Compound  Space group  Theory  Result
orthorhombic Ti2Ag2P2S11  Pnma, No. 62  r2SCAN+rVV10  overall nucleus-to-nucleus thickness of the 2D sheet 11.29 Å; d_interlayer (bulk) 12.04 Å; shortest interlayer contact 3.32 Å
monoclinic MnCaCl6  C2, No. 5  r2SCAN+U+rVV10  overall nucleus-to-nucleus thickness of the 2D sheet 2.70 Å; d_interlayer (bulk) 5.67 Å; shortest interlayer contact 3.47 Å
tetragonal V3Te2  I4/mmm, No. 139  r2SCAN+rVV10  overall nucleus-to-nucleus thickness of the 2D sheet 5.59 Å; single-layer strain on separation from the parent crystal 0.0 %; d_interlayer (bulk) 8.94 Å; shortest interlayer contact 4.10 Å
trigonal MoSeS  P-3m1, No. 164  r2SCAN+rVV10  overall nucleus-to-nucleus thickness of the 2D sheet 3.21 Å; single-layer strain on separation from the parent crystal 0.0 %; d_interlayer (bulk) 6.44 Å; shortest interlayer contact 3.60 Å
MnVSe4  C2/m  r2SCAN+rVV10  overall nucleus-to-nucleus thickness of the 2D sheet 2.97 Å; single-layer strain on separation from the parent crystal -1.2 %; d_interlayer (bulk) 5.82 Å; shortest interlayer contact 3.54 Å
monoclinic ZrS3  P21/m, No. 11  r2SCAN+rVV10  overall nucleus-to-nucleus thickness of the 2D sheet 5.91 Å; single-layer strain on separation from the parent crystal 0.0 %; d_interlayer (bulk) 8.94 Å; shortest interlayer contact 3.63 Å
monoclinic IrNiSe4  C2/m, No. 12  r2SCAN+rVV10  overall nucleus-to-nucleus thickness of the 2D sheet 2.72 Å; d_interlayer (bulk) 5.03 Å; shortest interlayer contact 3.23 Å
monoclinic LiBrF6  C2/m, No. 12  r2SCAN+rVV10  overall nucleus-to-nucleus thickness of the 2D sheet 2.55 Å; d_interlayer (bulk) 4.21 Å; shortest interlayer contact 2.90 Å
Nb2SiTe4  P2/m  r2SCAN+rVV10  overall nucleus-to-nucleus thickness of the 2D sheet 4.14 Å; d_interlayer (bulk) 7.34 Å; shortest interlayer contact 3.87 Å
Y2P  R-3m  r2SCAN+rVV10  overall nucleus-to-nucleus thickness of the 2D sheet 3.10 Å; single-layer strain on separation from the parent crystal -0.9 %; d_interlayer (bulk) 6.21 Å; shortest interlayer contact 3.81 Å
monoclinic C6H4KNO3  P21/c, No. 14  r2SCAN+rVV10  overall nucleus-to-nucleus thickness of the 2D sheet 12.01 Å; d_interlayer (bulk) 11.85 Å; shortest interlayer contact 2.23 Å
monoclinic RuAgF7  P21/c, No. 14  r2SCAN+rVV10  overall nucleus-to-nucleus thickness of the 2D sheet 8.33 Å; d_interlayer (bulk) 7.70 Å; shortest interlayer contact 2.59 Å
trigonal Nb5S8  P312, No. 149  r2SCAN+rVV10  overall nucleus-to-nucleus thickness of the 2D sheet 22.07 Å; single-layer strain on separation from the parent crystal 0.0 %; d_interlayer (bulk) 24.92 Å; shortest interlayer contact 3.44 Å
monoclinic RhMnSe4  P2/m, No. 10  r2SCAN+rVV10  overall nucleus-to-nucleus thickness of the 2D sheet 2.91 Å; d_interlayer (bulk) 5.29 Å; shortest interlayer contact 3.28 Å
monoclinic IrTaSe4  Cm, No. 8  r2SCAN+rVV10  overall nucleus-to-nucleus thickness of the 2D sheet 3.51 Å; d_interlayer (bulk) 6.28 Å; shortest interlayer contact 3.65 Å
monoclinic GaTe  C2/m, No. 12  r2SCAN+rVV10  overall nucleus-to-nucleus thickness of the 2D sheet 5.39 Å; d_interlayer (bulk) 7.57 Å; shortest interlayer contact 4.00 Å
monoclinic Ti2BiSe6  C2/m, No. 12  r2SCAN+rVV10  overall nucleus-to-nucleus thickness of the 2D sheet 3.31 Å; d_interlayer (bulk) 6.12 Å; shortest interlayer contact 3.16 Å
tetragonal Ir2SrBaSi2  P4mm, No. 99  r2SCAN+rVV10  overall nucleus-to-nucleus thickness of the 2D sheet 5.44 Å; single-layer strain on separation from the parent crystal 0.0 %; d_interlayer (bulk) 9.26 Å; shortest interlayer contact 4.69 Å
monoclinic CuSbTe  C2/m, No. 12  r2SCAN+rVV10  overall nucleus-to-nucleus thickness of the 2D sheet 3.56 Å; d_interlayer (bulk) 5.65 Å; shortest interlayer contact 3.89 Å
Ni3PdTe8  C2/m  r2SCAN+rVV10  overall nucleus-to-nucleus thickness of the 2D sheet 2.77 Å; d_interlayer (bulk) 5.82 Å; shortest interlayer contact 3.71 Å
VBr2  P-3m1  r2SCAN+U+rVV10  overall nucleus-to-nucleus thickness of the 2D sheet 3.01 Å; single-layer strain on separation from the parent crystal 0.0 %; d_interlayer (bulk) 6.22 Å; shortest interlayer contact 3.86 Å
rhombohedral Gd2SBr2  R-3m, No. 166  r2SCAN+rVV10  overall nucleus-to-nucleus thickness of the 2D sheet 6.62 Å; single-layer strain on separation from the parent crystal 0.0 %; d_interlayer (bulk) 9.71 Å; shortest interlayer contact 3.86 Å
triclinic VYSe4  P-1, No. 2  r2SCAN+rVV10  overall nucleus-to-nucleus thickness of the 2D sheet 5.44 Å; d_interlayer (bulk) 7.14 Å; shortest interlayer contact 3.52 Å
monoclinic TiZrSe4  C2/m, No. 12  r2SCAN+rVV10  overall nucleus-to-nucleus thickness of the 2D sheet 3.13 Å; single-layer strain on separation from the parent crystal 0.0 %; d_interlayer (bulk) 6.13 Å; shortest interlayer contact 3.64 Å